Calculated properties

formula  space group  system  theory  remark  result
4H-SiC  -  Ru interstitial defect (Ru_i), net spin 1 μB at charge +1 and 0 μB at charge 0, in a metastable form at charge +1  DD-r2SCAN + one-dimensional multiphonon theory with HSE06 coupling  one charge is never the lowest (negative U); other routes probably dominate; such values missed their lab check badly, and real capture can be far faster  σ_n(T = 300 K) for direct multiphonon capture of an electron at a defect of charge +1 2.3e-20 cm²
amorphous SiOCN with 11% H (modelled as Si40O40N18C10H14)  -  reaction Si-C + CH3OH → Si-OCH3 + H-C of one molecule with one Si-C bond, at one 1.91 Å bond picked for a low transition state, with the attacked Si bonded to 1 O and 3 C, and the leaving C to 4 Si at angles of 106°, 107° and 122° to the bond, at the transition state  r2SCAN+rVV10  the glass is a bond-switching model  imaginary frequency ν‡ with the rest of the glass network frozen 867 1/cm; Si(attacked)–C(leaving) distance 2.35 Å; Si–O distance (attacked atom to the molecule's O) 1.83 Å; distance d(O–H) between the molecule's O and the H being transferred 1.28 Å; leaving C–transferred H separation 1.31 Å
Ag_i in amorphous Ta2N  -  relaxed from the largest voids, mean over sites  RPBE on r2SCAN geometries  not checked against measurements; a learned potential made the glass; an estimate, as the glass settled further at some sites  solution energy referenced to bulk Ag 1.39 eV
dissociation of adsorbed N2H4 into 2 adsorbed NH2 on Mo(321) at a F precoverage of 10.8 nm⁻²  -  1.11 nm² cell  optB88-vdW//rev-vdW-DF2  the same calculation in rev-vdW-DF2 missed its lab check on clean surfaces' barriers; any barrier to entering the layer is left out  transition-state level on the energy profile, with the gas-phase reactant as zero -0.67 eV
HfH(NH2)F* dissociation into HfHF* and NH2* on the Hf/N-terminated HfN(100) surface  -  -  harmonic transition-state theory on optB88-vdW//rev-vdW-DF2  the same calculation in rev-vdW-DF2 missed its lab check on barriers  log10(k_1/s⁻¹), forward step, T = 200 °C 0.7; log10(k_1/s⁻¹), forward step, T = 300 °C 2.8; log10(k_1/s⁻¹), forward step, T = 400 °C 4.4; log10 of the reverse rate constant in s⁻¹ at 300 °C, per site at unit coverages 9.5
Ru  No. 194  pair of substitutional manganese atoms on the Ru sublattice, 96-site supercell, 4.69 Å apart, on lattice sites 4.69 Å apart, sharing 2 host neighbours, antiparallel moments  r2SCAN  not checked against measurements; the functionals find different magnetic states; this functional magnetizes the host in some of these cells, perhaps spuriously  relative energy of the ferromagnetically aligned configuration with respect to this one 0.052 eV
H-terminated Ge(001)-(2×1)  -  reaction SiH3CH3(g) + H* → SiH2CH3* + H2(g) (exchange with a surface group; the two bonds swap partners) at a surface Sn atom next to Ge, 2.56 nm² cell  ωB97M-V//r2SCAN+rVV10 with a CCSD(T) cluster correction  not checked against measurements; a lower path may exist  activation barrier from the adsorbed state 2.42 eV; apparent activation energy (TS relative to the separated reactants) 2.10 eV; backward barrier from the adsorbed products 2.52 eV; overall activation energy, largest rise from any state to a later one, with desorption included 2.42 eV
isolated W adatom on Pt(111) covered with 0.25 ML of S  -  -  PBEsol  the same calculation in r2SCAN+rVV10 missed its lab check on metal adatoms; the added element's arrangement is assumed  adatom adsorption energy, E_ads = E(slab+atom) − E(slab) − E(atom) -7.142 eV
H2* on CsCl-structured RuSi(110), Ru/Si-terminated, precovered with 6.2 P nm⁻²  -  0.97 nm² cell  optB88-vdW//rev-vdW-DF2  the same calculation in rev-vdW-DF2 missed its lab check on clean surfaces; it binds differently on the clean surface  shift in adsorption energy vs. the clean surface (positive if weaker) 0.16 eV
bare W(110) surface  -  one impact of a neutral 75 eV Ar atom, incident along the normal, aimed at a point 0.1 Å from the highest W atom, on a line that passes 0.10 Å from W at the top and 1.48 Å from W 2.1 Å below the top, slab at 0 K, depths below the host's highest atom, negative above it  r2SCAN molecular dynamics  one trajectory, not a mean  rise in potential energy 21.7 fs into the simulation 21.80 eV; rise in potential energy 27.2 fs into the simulation 3.93 eV; rise in potential energy 32.3 fs into the simulation 7.82 eV; rise in potential energy 37.3 fs into the simulation 13.70 eV; rise in potential energy 42.3 fs into the simulation 17.53 eV; rise in potential energy 86.8 fs into the simulation 23.68 eV
monoclinic HfO2(001) on amorphous SiO2  -  O atom (bonded to 4 Hf at 2.07 to 2.35 Å; 2.6 Å from the defect's centre; 2.4 Å into the monoclinic HfO2 from the interface) at an O vacancy (charge +2; 3.5 Å into the monoclinic HfO2 from the interface) in a stack  HSE06 ΔSCF  atoms' shifts narrowly missed their lab check; one small model of the interface; atoms move off their sites; the defect has rebonded away from its first site  shift in the oxygen 1s binding energy from its average in the interior of the monoclinic HfO2 in the structure without the defect 1.25 eV
transition state of the gas-phase protolysis WH2Cp2 + CH3CH(CH3)OH → WH(CH3CH(CH3)O)Cp2 + H2  -  singlet path  ωB97X-D3(BJ)  -  hydrogen–hydrogen separation in the developing bond 0.96 Å; H-H Mayer bond order (forming bond) 0.58
diamond cubic Si  -  substitutional Pt impurity paired with a F interstitial defect (Pt_Si–F_i), net spin 1 μB at charge 0 and 0 μB at charge -1, in a metastable form at charge 0  HSE06  -  acceptor ionization energy (0/−) 0.50 eV; E_c − ε(0/−) 0.64 eV
amorphous In-Ga-Zn oxide (In:Ga:Zn = 3:2:1)  -  O atom (neighbours Ga at 1.80 Å (which has 4 O), In at 2.04 Å (5 O), In at 2.13 Å (4 O); 2.54 Å from the defect) at interstitial H (charge -1; as H on metal; nearest metals Zn at 1.8 Å, In at 1.9 Å, Ga at 2.6 Å, Ga at 3.0 Å and In at 3.0 Å)  HSE06 ΔSCF on r2SCAN geometries  not checked against measurements; a learned potential made the glass; usually not the lowest form at this charge; without the cell's charged background, about 0.2 eV higher per unit of positive charge  ΔBE(O 1s) relative to the O mean in the defect-free film -0.11 eV
AlSb  F-43m  Cu on Al's site, with the pure elements as reservoirs  HSE06  not checked against measurements  formation energy (E_F = E_g/2) 1.26 eV; most stable charge state with the Fermi level at midgap -2 e; defect formation energy ΔH_D,q (q = -1, E_F = E_V) 2.37 eV; defect formation energy ΔH_D,q (q = -2, E_F = E_V) 3.01 eV
sapphire (Al2O3)  -  Os substituting for Al (OsAl), charge +1, spin 1, about C1 symmetry, nucleus: O with 3 Al at 1.85 to 2.00 Å and 1 Os at 1.98 Å, 1.98 Å from the atom with the most spin  PBEsol on HSE06 geometries  not fully relaxed  isotropic hyperfine parameter a for ¹⁷O -1.36 MHz; ¹⁷O anisotropic hfi parameter (A∥ − a)/2 -6.31 MHz; ¹⁷O NQCC -3.44 MHz; spin-up minus spin-down electron count in the atom's Voronoi cell 0.090 electrons
N_i point defect near the interface of a-SiO2 on a-InGaZnO4  -  1.8 Å into the amorphous InGaZnO4 from interface 2, bonded to 1 Ga + 2 O at charge +3, bonded to 1 In + 1 O + 1 Si + 1 Zn at charge -1  r2SCAN  one site in one model; the glass itself may hold the carrier; not converged with the cell's size; the same calculation in HSE06 missed its lab check  thermodynamic transition level ε(+3/+2) relative to the valence band maximum of amorphous InGaZnO4 0.36 eV; thermodynamic transition level ε(+2/+1) relative to the valence band maximum of amorphous InGaZnO4 0.59 eV
antipolar orthorhombic (Pbca) HfO2 with S on 1.56% of the anion sites  -  stress-free, Hf32O63S cell  LDA  not checked against measurements  shortest edge length of the pseudo-cubic unit cell 4.966 Å; intermediate edge length of the pseudocubic cell 5.009 Å; longest pseudocubic axis 5.195 Å
5-layer MoSe2 stacked AbA BcB CaC BcB AbA from bottom to top  -  sites lettered from the bottom, anions in capitals  LDA  not checked against measurements; the LDA lacks long-range dispersion  interlayer adhesion energy per interface 12.87 meV Å⁻²
α-quartz SiO2  -  Mg substituting for Si paired with an O vacancy (MgSi–VO), net spin 0 μB at charge 0 and 1 μB at charge -1, in a metastable form at charge 0  DD-r2SCAN  it has rearranged away from the named sites; one vibration describes it poorly; such barriers missed their lab check, and real ones can be far lower  Marcus barrier for electron capture in charge state 0 0.31 eV; hole capture barrier from Marcus theory (initial charge state -1) 0.77 eV
dissociation of adsorbed SiH2I2 into adsorbed SiHI2 and H on CH2CHCH2-precovered Co/Si-terminated CoSi(100) (3.4 CH2CHCH2/nm²)  -  1.17 nm² cell  RPBE//rev-vdW-DF2  the layer rearranges into a higher form than its reference, and a lower one may exist; the top lies below the separated reactants or products  E_a of the reverse step, with the products adsorbed apart as the reference 0.12 eV; transition-state level on the energy profile, with the gas-phase reactant as zero 0.48 eV
gas-phase dissociative ionization e⁻ + Mg(EtCp)(OH) → Mg(EtCp)⁺ + OH + 2 e⁻  -  -  CCSD(T)//ωB97X-D3(BJ)  not checked against measurements  thermochemical threshold at 0 K 11.14 eV
a-InGaZnO4 (6.9 OH/nm²)  -  band of the Si-H stretch of SiH2 bonded to two O (the lower in wavenumber of 2 such; one mode per cell) at the reacting site after the step O-H* + O-SiH2(NHtBu)* → (O)2SiH2* + tBuNH2 (earlier: SiH2(NHtBu)2 binds at O-H and loses NHtBu as tBuNH2), 1.2 nm² cell  r2SCAN+rVV10  such values missed their lab check in r2SCAN+rVV10; one small patch, and a learned potential made the glass; the product may have lower forms  ν̃_harm 2112 1/cm; anharmonic frequency (Morse estimate) 2031 1/cm; harmonic frequency with H replaced by D 1518 1/cm
NaCl-type Al0.67Sc0.33N with silicon substituting for 2.08% of the cations and carbon for 2.08% of the anions  -  stress-free, one quasi-random Al31Sc16SiCN47 cell  r2SCAN+rVV10  -  effective CN of N 5.8; mean bond length around N 2.093 Å; effective CN of C 5.6; mean bond length around C 2.074 Å